DFT results

* TlAgCd2Se2S2 (space group Fmm2): DFT-r2SCAN net spin moment 0.0 μB/atom